First-principles data

* CsTl2NbTe4 [I-42m]: PET-OMAD-S (machine-learned potential) formation energy from the elements -0.41 eV/atom
* MgTiIrPt [I-4m2]: r2SCAN meta-GGA mean atomic volume 15.0 Å^3/atom
* Ba2CaAg2S4 [No. 12], (010)-oriented surface, 6.1 Å thick film: r2SCAN meta-GGA surface energy γ 0.95 J/m²
* Ta3Te4 [P63/m], (0001) surface, 3.6 Å film: HSE06 hybrid DFT near-Fermi-level density of states (DOS, window half-width ≈ 0.2 eV) 0.565 states/eV per atom
* Nb2Mo4IrAl [No. 6], neutral Nb_Ir, 32-atom supercell, referenced to the pure elements: DFT (PBEsol) E_f 1.07 eV
* ZrTiW2Si8 [No. 21], neutral Ti_Si (next to 5 Si, 1 Ti, 3 W and 1 Zr), 24 atoms/cell: r2SCAN meta-GGA average outward displacement of the defect's nearest neighbors 0.020 Å, maximum change in position of a host atom 0.103 Å
* CrAl [No. 129], neutral V_Cr, Al-rich case, periodic cell with 32 atoms: r2SCAN meta-GGA (remark: doubtful: the cells may be in different spin or electronic states, so their differences needn't come from the stated change) E_f -0.04 eV
* MgNi6As4 [No. 187]: DFT-LDA near-Fermi-level density of states (DOS, window half-width ≈ 0.4 eV) 0.575 states/eV per atom
* HfRh2Zn [No. 123]: r2SCAN+D3(BJ)+SOC near-Fermi-level density of states (DOS, window half-width ≈ 0.4 eV) 0.172 states/eV per atom
* MgSc2O [No. 160], (11-20)-oriented surface, 8.0 Å thick film: HSE06 hybrid DFT calculated bandgap 0.00 eV
* L12 Ni3Ge [Pm-3m], Pb substituting for Ge, 1 in 8: PET-OMat-S (machine-learned potential) energy of substitution 2.06 eV
* Pt5Cu [C2/m], (100) surface, 5.8 Å film: DFT (PBEsol) (remark: doubtful) near-Fermi-level density of states (DOS, window half-width ≈ 0.2 eV) 1.481 states/eV per atom
* Ti6NiAs2, (10-10) film, about 12 Å thick (on the ordered crystal's own axes), with Hf for the outermost Ti: HSE06 hybrid DFT total magnetic moment per atom 0.26 Bohr magnetons per atom
* Au5Ag [Amm2], neutral Au vacancy (site 2 of 5), 36-atom cell, Ag-rich: DFT (PBEsol) E_f 0.70 eV
* CoPtNi2 [No. 139], (100)-oriented surface, 7.2 Å thick film: DFT (PBEsol) total magnetic moment per atom 0.94 Bohr magnetons per atom
* ZrMo2Se4Te2 [No. 8], freestanding sheet, 1-layer: r2SCAN meta-GGA (remark: doubtful) ionization potential 5.14 eV